1. ErCuS2 (No. 62), Ni dopant on a Cu site: HSE06 (remark: 4f levels left out) (1+/0) CTL above the VBM 0.49 eV, donor ionization energy (1+/0) 2.17 eV, acceptor ionization energy (0/1-) 2.10 eV, (0/1-) CTL below the CBM 0.56 eV
2. MgGa2SiAs4 (No. 121), As-site vacancy: DD-RSH-CAM (remark: further charges may be stable) (1-/2-) CTL above the VBM 1.69 eV, (1-/2-) CTL below the CBM 0.02 eV
3. ScInF4 (No. 15), F-site vacancy, Wyck. 8f, x/a = 0.11, y/b = 0.1, z/c = 0.94: DD-RSH-CAM (remark: further charges may be stable) (1+/0) CTL above the VBM 2.70 eV, donor ionization energy (1+/0) 2.07 eV, acceptor ionization energy (0/1-) 3.24 eV, (0/1-) CTL below the CBM 1.53 eV
4. Ca2VO4Cl (No. 57), vanadium-site vacancy: DD-RSH-CAM (remark: further charges may be stable) (4-/5-) CTL above the VBM 6.01 eV, (4-/5-) CTL below the CBM 0.79 eV